We ran DFT-PBEsol on ilmenite-type CaSnO3 (sheared by +0.75% between the [1-100] and [11-20] axes) and found that its median optical excitation energy is 8.513 eV, its strain energy per atom is 0.145 meV atom⁻¹ and its shear stress component is 0.442 GPa. When intermetallic CoGaAl (space group P4_2/mmc) is calculated with DFT-PBEsol, the bulk modulus K is 136 GPa. We ran SevenNet-l3i5 (machine-learned potential) on Cu2GeO3 (space group Cc) (remark: doubtful: it relaxed to a cell whose proportions differ from the given one's by over 8%) and found that its bulk modulus K is 79 GPa. When intermetallic NbAg2 (space group Immm) (in the NbPt2 lattice) is calculated with DFT-PBEsol, the bulk modulus K is 224 GPa.